With PBEsol (partly with r²SCAN force constants) + T-matrix and Boltzmann transport, we obtain for the As_N defect in β-silicon nitride (P6_3/m) (N Wyckoff site 6h, +2 charge state, As displaced into a vacancy-interstitial-like configuration, defect density 1 × 10²⁰ cm⁻³, without phonon-carrier scattering) (remark: the same calculation in r2SCAN missed its lab check on dopants that give free carriers; the defect's scattering is probably a little low; this method makes the pure crystal's conductivity far too high) a mean phonon scattering rate at 2 THz due solely to defect-induced IFC changes of 12 ns⁻¹, a mean phonon scattering rate at 3 THz due solely to defect-induced IFC changes of 230 ns⁻¹, a mean phonon scattering rate at 4 THz due solely to defect-induced IFC changes of 150 ns⁻¹, a mean phonon scattering rate at 6 THz due solely to defect-induced IFC changes of 180 ns⁻¹, a mean phonon scattering rate at 8 THz due solely to defect-induced IFC changes of 180 ns⁻¹ and a mean phonon scattering rate at 12 THz due solely to defect-induced IFC changes of 190 ns⁻¹.
Calculations on SiMe3(NEt2) adsorbed on Si0.5Ge0.5(100)-(2×1), with one H on each dimer atom (adsorbed as the whole molecule, 0.82 per square nanometre) with r²SCAN+rVV10 (remark: one random arrangement of the alloy) yield a surface preparation energy (distortion to the adsorption geometry) of 0.00 eV, an adsorbate deformation energy of 0.00 eV, an adsorbate-surface interaction energy relative to the deformed fragments of -0.56 eV and a nonlocal correlation contribution to the adsorption energy (dispersion) of -0.45 eV.
Calculations on an O atom (bonded to 3 Ga at 1.88 to 2.04 Å) in low-density amorphous InGaZnO4 (4.75 g/cm³) (quenched structure 7, no defects) with LAK on r²SCAN geometries (remark: such values missed their lab check; a learned potential made the glass) yield a ¹⁷O quadrupolar coupling constant C_Q of 5.30 MHz.
Calculations on sodium interstitial in amorphous Ta3N5 (charge: +1, configurational average over supercells) with r2SCAN (remark: a learned potential made the glass) yield a Na Bader charge, initial configuration of migration of 0.88 e, a M_tot at the migration IS of 0 μ_B, a distance from Na to its nearest atom at the start of migration of 2.37 angstrom and a strain energy of the amorphous host at the initial state of the hop of 0.28 eV.
Calculations on the H_i–H_i complex in α-alumina (global-minimum configuration found for each charge state) with DD-r²SCAN (remark: not checked against measurements) yield a relaxation volume in charge state 0 of 4.6 Å3, a rate of change of formation energy with (001) in-plane biaxial tensile strain at charge 0 of -155 meV/%, a rate of change of the formation energy with uniaxial-stress tensile strain along [100], q = 0, lowest value over orientations of -59 meV/% and a strain derivative of the defect formation energy for uniaxial stress along [100] (tensile strain positive), charge state 0, maximum over defect orientations of -49 meV/%.
With HSE06-D3(BJ)//r²SCAN+rVV10, we obtain for the etch step (*O)3Si(CH3) + HF(g) + H2O(g) → (*O)2SiF(CH3) + *OH + H2O(g) (HF breaking the Si-O back bond, with H2O as the proton's relay) on α-cristobalite SiO2 cut along the (101) plane and hydroxylated to 4.9 Q³ Si–OH groups per nm² (simulation cell of 1.63 nm²) (remark: not checked against measurements) a simultaneous adsorption energy of both reactant molecules (below zero when bound) of -1.33 eV, a reaction energy from separated reactants to separated products of 0.66 eV, a reaction energy from separated reactants to separated products at the most favorable site found of -0.34 eV and an E(adsorbed products) − E(separated reactants) of 0.29 eV.
With PBEsol, we obtain for Ca/Ti co-substituted wurtzite AlN with cation-site fractions of 16.7% Ca and 16.7% Ti (film orientation (0001), -1% biaxial strain, single quasi-random Al32Ca8Ti8N48 supercell, mono-domain) (remark: not checked against measurements) a piezoelectric tensor component e33 of 1.41 C/m², a piezoelectric tensor component e31 of -0.67 C/m², a piezoelectric tensor component e15 of -0.37 C/m² and a piezoelectric stress constant e31,f of a clamped thin film of -1.35 C/m².
With HSE06, we obtain for nitrogen substituting for oxygen in amorphous indium gallium zinc oxide (In:Ga:Zn = 1:1:2) (remark: a learned potential made the glass; not checked against measurements, and a related check on crystals missed; a single hole may be bound too weakly) a standard deviation over sites of the effective correlation energy U of 0.44 eV.